Calculated properties

GaNiSc$_{2}$, film with its surfaces parallel to the (110) planes, thickness: approx. 9 Å, indexing: ordered cell, substitution: Co for outermost Ni
functional: DFT-r2SCAN
density of states within about 0.2 eV of the Fermi level: 0.761 states/eV per atom

NiIr$_{2}$Sc$_{3}$ [P4/mmm], (101) face, film thickness 6.0 Å
functional: vdW-DF-cx
density of states within about 0.2 eV of the Fermi level: 0.525 states/eV per atom

MoTaS$_{4}$ [Pmma], two-dimensional (2D) nanosheet, 1-layer slab
functional: vdW-DF3-opt2
density of states within about 0.2 eV of the Fermi level: 0.464 states/eV per atom

Ga$_{2}$Mn$_{2}$Sc$_{2}$C [C2/m], (100) face, film thickness 4.3 Å
functional: DFT-HSE06
density of states within about 0.2 eV of the Fermi level: 0.437 states/eV per atom
spin polarisation near the Fermi level: 32.70 %
largest spin moment on one atom: 3.873 μB

Cu$_{2}$V [P6/mmm], (10$\bar{1}$0) face, film thickness 10.7 Å
functional: WC
density of states within about 0.2 eV of the Fermi level: 0.972 states/eV per atom

TiTaAl4 [Cmcm], (010) surface, 18.2 Å film
functional: DFT-r2SCAN
density of states within about 0.2 eV of the Fermi level: 0.432 states/eV per atom

AlZnNi$_{4}$ [C2/m]
functional: DFT-PBEsol
density of states within about 0.2 eV of the Fermi level: 0.797 states/eV per atom
shear modulus (Hill average): 67.59 GPa
Young's modulus (Hill average): 181.2 GPa
Poisson's ratio (Hill average): 0.340
longitudinal speed of sound in a polycrystal: 5.871 km/s
transverse speed of sound in a polycrystal: 2.888 km/s

WTa$_{3}$C$_{3}$ [R3m]
functional: DFT-r2SCAN
density of states within about 0.2 eV of the Fermi level: 0.448 states/eV per atom